DFT results

SiSn (I-4m2) by LDA -> E_form 0.28 eV atom⁻¹
tetragonal ordered HfSn0.5Si0.25Ge0.25O4 (P-4m2) by rSCAN (remark: doubtful: it includes the strain energy of another functional's geometry) -> E_form -2.83 eV atom⁻¹
rhombohedral Zr5C2As3 (R-3m) by GGA-PBE (remark: doubtful: it includes the strain energy of another functional's geometry) -> E_form -0.94 eV atom⁻¹
tetragonal SrEu4O5 (I4/m) by PBE+U -> E_form -3.06 eV atom⁻¹
tetragonal BeCuCl4 (P-4m2) by PBE+D3(BJ) -> E_form -0.97 eV atom⁻¹
cubic SRO (Pm-3m) by MS2 (remark: doubtful: it includes the strain energy of another functional's geometry) -> E_form -1.97 eV atom⁻¹
monoclinic ordered YTa0.5Nb0.5O4 (C2) by SevenNet-l3i5 (machine-learned potential) -> E_form -3.17 eV atom⁻¹
hexagonal cobalt arsenide (CoAs) (P63mc) by SevenNet-l3i5 (machine-learned potential) -> E_form 0.00 eV atom⁻¹; vs experiment: CoAs (CoP type, Pnma): formation enthalpy -13.6 kcal/mol (298 K)
cubic Al16CoMn6Ho6 (Fm-3m) by GGA-PBE -> E_form -0.35 eV atom⁻¹
Mg3S2Se (I-4m2) by GGA-PBEsol -> E_form -1.35 eV atom⁻¹
rhombohedral VNaSe2 (R-3m) by LDA (remark: doubtful: it includes the strain energy of another functional's geometry) -> E_form -0.80 eV atom⁻¹
orthorhombic Ni4Pt2FeMn (Pmm2) by GGA-PBE -> E_form -0.20 eV atom⁻¹